First-principles data

* Hg₃K₃Rb₃Te₂Se in Imm2, 2 GPa: r2SCAN maximum distance from Rb to its first-shell neighbors 4.360 Å, relative change in volume ΔV/V_0 -9.033 %
* Ca₂Sr₂Rb₃CsAs₄ in Fmm2, 1 GPa: r2SCAN maximum distance from Rb to its first-shell neighbors 3.440 Å, relative change in volume ΔV/V_0 -4.253 %
* AuKRbAs in P2₁/m, -2.25% (010) biaxial strain: r2SCAN maximum distance from Rb to its first-shell neighbors 4.196 Å, ε_zz (z normal to the (010) plane) 2.464 %
* CuAuRb₂Se₂ in C2/m, +1% [001] uniaxial strain: r2SCAN maximum distance from Rb to its first-shell neighbors 3.727 Å, mean strain normal to the load axis -0.265 %
* CsK2RbAu2P2 in Pm, +1% biaxial strain in the (001) plane: HSE06 maximum distance from Rb to its first-shell neighbors 4.098 Å, ε_zz (z normal to the (001) plane) -1.162 %